Calculated properties

HgZn7S6Se2 (P3m1); Stillinger-Weber (force field); lowest zone-centre optic mode frequency (negative when imaginary): 27.96 1/cm
In₂GaPBi₂ (I-4m2), +3.6% shear strain between [001] and [110]; PET-OMAD-S (machine-learned potential); energy difference ΔE with respect to the unstrained lattice: 3.261 meV atom⁻¹; shear component of the stress tensor: 0.912 GPa
delafossite LaCuO₂, +1.6% biaxial strain in the (10-10) plane, other dimensions held; PBEsol+D3(BJ)-ATM; calculated Eg (direct): 2.437 eV
TaVNi₆ (Pmm2), +3.6% biaxial strain in the (010) plane; r2SCAN meta-GGA; D(E) averaged from about 0.2 eV below to about 0.2 eV above EF: 0.730 states/eV per atom; energy difference ΔE with respect to the unstrained lattice: 37.86 meV atom⁻¹; mean biaxial stress (tension positive): 14.12 GPa
ZnSbAs (P3m1); DFT (PBEsol); lowest zone-centre optic mode frequency (negative when imaginary): 69.28 1/cm
W₂MoCo₃ (Pmm2), +1.2% biaxial strain in the (010) plane; HISS (remark: doubtful: the k-mesh, or the interpolation on it, may be too coarse); D(E) averaged from about 0.2 eV below to about 0.2 eV above EF: 0.627 states/eV per atom
Ca₂RhZnO₆ (C2/m), at 10 GPa; DFT (PBEsol) (remark: doubtful: two programs disagree under PBEsol); D(E) averaged from about 0.2 eV below to about 0.2 eV above EF: 0.482 states/eV per atom; largest local spin magnetic moment μ_spin: 1.110 μ_B
Y2Pd3ZnSi4 (P-4m2); r2SCAN meta-GGA; volume: 17.1 Å3/atom
Y₂RePt₃Si₄ (P-4m2), +4.5% biaxial strain in the (001) plane, other dimensions held; DFT-LDA; D(E) averaged from about 0.2 eV below to about 0.2 eV above EF: 0.394 states/eV per atom
PtPd₂Zn₆ (C2/m); HSE06 hybrid DFT; volume: 14.3 Å3/atom
LaPt₄CuGa₂ (C2/m), +0.75% biaxial strain in the (001) plane; SevenNet-l3i5 (machine-learned potential); volume: 17.7 Å3/atom
Ni₄AgSn (C2/m); DFT (PBEsol); calculated density: 9.964 g/cm³; mean NN distance: 2.559 Å; lattice parameter a: 8.370 Å; unit-cell edge length b: 3.571 Å; c: 5.421 Å; lattice parameter β (conventional cell): 108.4 deg